DFT results

a V2 W1(10-10) slab (P-3m1, #164) (slab thickness = 7.3 Å) was studied in r²SCAN+D3(BJ), where its surface energy equals 3.7 J/m2. Within HSE06 hybrid DFT, the (010) surface of Li2S (Pnma) (7.5 Å film) is found to have a surface energy of 0.5 J/m2. an Al1 As1 In2 Sb2(100) slab (I-4m2, #119) (slab thickness = 8.8 Å) was studied in r2SCAN meta-GGA, where its surface energy equals 0.5 J/m2. The (0001) surface of Co (P6/mmm) (10.4 Å film) was studied in DFT (PBEsol), where its surface energy equals 2.6 J/m2. When Co (Fm-3m) is measured, the mean surface energy is 2.282 J/m² (high temperature, near melting point). Within rMS-RPBEl, a C3 Ta2 Ti2(001) slab (C2/m, #12) (slab thickness = 10.4 Å) (remark: doubtful: it includes the strain energy of another functional's geometry) is found to have a surface energy of 2.3 J/m2. The (110) surface of CaMgAu2 (P4/mmm) (7.2 Å film) was studied in DFT (PBEsol), where its surface energy equals 0.8 J/m2. Within PET-MAD-S 1.6 (machine-learned potential), the (11-20) surface of Cs2SiH6 (P-3m1) (11.5 Å film) is found to have a surface energy of 0.3 J/m2. The (110) surface of Pd2Au3CuSn6 (C2/m) (12.3 Å film) was studied in PET-OMat-S (machine-learned potential), where its surface energy equals 0.7 J/m2. an In3 Ir2 Mg3 Pt1(10-10) slab (P-62m, #189) (slab thickness = 6.6 Å) was studied in r2SCAN meta-GGA, where its surface energy equals 1.3 J/m2. Within optB86b-vdW, the (11-20) surface of LiAuH2 (R-3m) (11.0 Å film) (remark: doubtful: it includes the strain energy of another functional's geometry) is found to have a surface energy of 0.5 J/m2. Within TM, a N3 W1 Y1(001) slab (C2/c, #15) (slab thickness = 8.7 Å) (remark: doubtful: it includes the strain energy of another functional's geometry) is found to have a surface energy of 1.8 J/m2. a Ca2 Cu3(10-10) slab (P-3m1, #164) (slab thickness = 10.6 Å) was studied in HSE06 hybrid DFT (remark: doubtful: it includes the strain energy of another functional's geometry), where its surface energy equals 0.9 J/m2. Within PET-MAD-S 1.6 (machine-learned potential), the (110) surface of RhAg3Zn4 (P4/mmm) (10.8 Å film) is found to have a surface energy of 1.2 J/m2. The (110) surface of Nb5W4Mo (P4/mmm) (6.8 Å film) was studied in PET-OMAD-S (machine-learned potential), where its surface energy equals 2.9 J/m2. Within SevenNet-0 (machine-learned potential), a Ba2 Cu1 P2 Pd1(11-20) slab (P-6m2, #187) (slab thickness = 6.2 Å) is found to have a surface energy of 0.5 J/m2. Within PBEsol+D3(BJ), an As2 Ga2 In1 Sb1(100) slab (Imm2, #44) (slab thickness = 8.4 Å) (remark: doubtful: it includes the strain energy of another functional's geometry) is found to have a surface energy of 0.8 J/m2. Within MACE-MPA-0 (machine-learned potential), a Hf3 Mo2 Pd1(010) slab (Cmmm, #65) (slab thickness = 13.7 Å) is found to have a surface energy of 2.3 J/m2. Within HSEsol, the (110) surface of YAlSi (I41md) (7.2 Å film) (remark: doubtful: it includes the strain energy of another functional's geometry) is found to have a surface energy of 1.3 J/m2. a Nb1 Pt1 Si1(110) slab (Pnma, #62) (slab thickness = 9.8 Å) was studied in r2SCAN meta-GGA, where its surface energy equals 2.3 J/m2. Within PET-OMat-S (machine-learned potential), the (101) surface of Ir4CoAl5 (P4/mmm) (11.6 Å film) is found to have a surface energy of 2.6 J/m2. The (001) surface of RuAs3 (P-1) (3.9 Å film) was studied in r2SCAN meta-GGA, where its surface energy equals 0.9 J/m2. Within HSE06 hybrid DFT, a Ba1 Nb2 O8 Sn1(100) slab (C2/m, #12) (slab thickness = 9.0 Å) is found to have a surface energy of 1.7 J/m2. Within r2SCAN meta-GGA, a B2 C1 Y1(010) slab (Pbam, #55) (slab thickness = 3.4 Å) is found to have a surface energy of 2.5 J/m2. The (100) surface of Ta2AlO6 (P42/mnm) (7.0 Å film) was studied in DFT (PBEsol), where its surface energy equals 1.2 J/m2. Within HISS, the (111) surface of Mn3Rh (Pm-3m) (4.1 Å film) (remark: doubtful: it includes the strain energy of another functional's geometry) is found to have a surface energy of 2.9 J/m2. Within r²SCAN+D3(BJ)-ATM, a Cd1 O2 Sn1(110) slab (P2_1/m, #11) (slab thickness = 8.3 Å) (remark: doubtful: it includes the strain energy of another functional's geometry) is found to have a surface energy of 0.5 J/m2. Within HSEsol, a Cu1 Pt2 Si2 Sr1(10-10) slab (P-3m1, #164) (slab thickness = 7.2 Å) (remark: doubtful: it includes the strain energy of another functional's geometry) is found to have a surface energy of 1.8 J/m2. Within HSE06 hybrid DFT, a Co1 Cu1 In3(11-20) slab (P3m1, #156) (slab thickness = 6.6 Å) (remark: doubtful: it includes the strain energy of another functional's geometry) is found to have a surface energy of 1.0 J/m2. Within HSE12s, a Ti3 W4(0001) slab (R-3m, #166) (slab thickness = 6.3 Å) (remark: doubtful: it includes the strain energy of another functional's geometry) is found to have a surface energy of 3.7 J/m2. Within r²SCAN+rVV10, the (110) surface of Y4RuNi3 (P4/mmm) (11.8 Å film) (remark: doubtful: it includes the strain energy of another functional's geometry) is found to have a surface energy of 1.6 J/m2. Within HSE06 hybrid DFT, an As1 Ga1 Mg1(100) slab (C2, #5) (slab thickness = 11.1 Å) (remark: doubtful: it includes the strain energy of another functional's geometry) is found to have a surface energy of 0.5 J/m2. Within EAM (force field), a Co1 Ni1 Pt2(11-20) slab (R-3m, #166) (slab thickness = 4.0 Å) is found to have a surface energy of 2.7 J/m2.